Formula; System; Functional; Remark; Result
a-Si3N4 with an areal density of 4.3 per nm² for NH2 and 4.3 per nm² for NH; "reaction [C2F3O2]* + Ru(tmm)(CO)3 → [C2F3O2]Ru(tmm)(CO)2* + CO (Ru(tmm)(CO)3 = tricarbonyl(trimethylenemethane)ruthenium) at a full inhibitor layer of CF3COOH (bound by CF3COOH + NH2* → C2O2F3* + NH3; 3.4 per nm²), less one molecule per cell,, 1.16 nm² cell"; r2SCAN+rVV10; "not checked against measurements; its edge-sharing tetrahedra may be unusually reactive; one patch of a glass that a learned potential made; the separated products may be too high; the slab has a lower form"; ΔE, separated reactants → separated products 1.01 eV
HCO* → CO* + H* on Ru(10-11); -; r2SCAN+rVV10//rev-vdW-DF2; not checked against measurements; reaction energy with each species adsorbed separately -0.71 eV
amorphous Ta2O5 with 4.7 OH per nm²; "reaction MoCl5 → MoCl4* + Cl* at a full inhibitor layer of acetylacetone (enol) (bound by Hacac + OH* → C5H7O2* + H2O; 3.1 per nm²), less one molecule per cell,, 1.27 nm² cell"; rev-vdW-DF2//r2SCAN+rVV10; "not checked against measurements; a product has no bond to the surface, and might desorb; one patch of a glass that a learned potential made; other bonds change too; the reference layer relaxed to a lower form; the slab has a lower form"; ΔE_rxn (separated reactants → adsorbed products) -1.85 eV
amorphous HfAl2O5; reaction Al-O + NH3 → Al-NH2 + H-O of one molecule with one Al-O bond, lowest found in a search over such bonds; r2SCAN on r2SCAN+rVV10 geometries; "the same calculation in r2SCAN+rVV10 missed its lab check on reaction energies; a learned potential made the glass; the search is unsure in glasses with a metal; includes a lasting rearrangement of the glass"; reaction energy relative to the gas-phase molecule and the pristine glass (negative = exothermic) 0.20 eV
amorphous organosilicate dielectric (SiCOH) with a CH2 bridge fraction of 0.25 (model composition Si32C16O48H32); reaction Si-O + HF → Si-F + H-O of one molecule with one Si-O bond, at one 1.63 Å bond picked for a low transition state, with the attacked Si bonded to 3 O and 1 C, and the leaving O to 2 Si at an angle of 138° to the bond; r2SCAN+rVV10; "this method missed its lab check on reaction energies; the glass is a bond-switching model"; reaction energy relative to the gas-phase molecule and the pristine glass (negative = exothermic) -0.48 eV
reaction Al(CH3CH(CH2)CH3)I2* → AlI2* + CH3CH(CH2)CH3* on Al-terminated θ-CuAl2(001); -; rev-vdW-DF2; this method puts whole depositions too far uphill; reaction energy with each species adsorbed separately 0.17 eV
reaction Ti(NH2)CpCl2* → TiCpCl2* + NH2* on N/Ti-terminated TiN(100); -; RPBE//rev-vdW-DF2; this method puts whole depositions too far uphill; reaction energy with each species adsorbed separately 0.16 eV
ligand-dissociation step Mo(cyclo[CCHCHCHCH])(CH2CHCH2)(CO)2* ⟶ Mo(CH2CHCH2)(CO)2* + cyclo[CCHCHCHCH]* at the Mo(111) surface; -; RPBE//rev-vdW-DF2; this method puts whole depositions too far uphill; reaction energy with each species adsorbed separately -0.83 eV
α-cristobalite SiO2(101) with 4.9 single silanols per nm²; reaction O-H* + SiMe3Cl → O-SiMe2Cl* + CH4 (first ligand exchange), 1.63 nm² cell; ωB97M-V//r2SCAN+rVV10; "not checked against measurements; other bonds change too"; "energy of reaction between isolated reactants and isolated products -1.52 eV; energy of the adsorbed products relative to the separated reactants, before desorption -1.63 eV; desorption energy of the gaseous product 0.11 eV"
OH-terminated amorphous HfO2 (6.7 OH nm⁻²); "reaction O-H* + HfCl4 → O-HfCl3* + HCl at a full inhibitor layer of trimethoxy(phenyl)silane (bound by SiPh(OMe)3 + H* → SiC8H11O2* + CH4O; 2.5 per nm²), 1.19 nm² cell"; rev-vdW-DF2//r2SCAN+rVV10; "not checked against measurements; one patch of a glass that a learned potential made; other bonds change too"; "ΔE_rxn (separated reactants → adsorbed products) 0.44 eV; ΔE, separated reactants → separated products 0.52 eV"
dissociation of Al(N(CH3)2)(Me-amd)* into Al(Me-amd)* and N(CH3)2* on Al/Ni-terminated NiAl(110); Me-amd: N,N'-dimethylacetamidinate; RPBE//rev-vdW-DF2; this method puts whole depositions too far uphill; reaction energy with each species adsorbed separately 0.71 eV
clean Cu(111) surface; reaction CF3C2H4SH → C3H4F3S* + H* (by C-H scission), 0.88 nm² cell; r2SCAN+rVV10; not checked against measurements; adsorbed-product state energy with respect to the isolated reactants (with annealing of the surface) -0.48 eV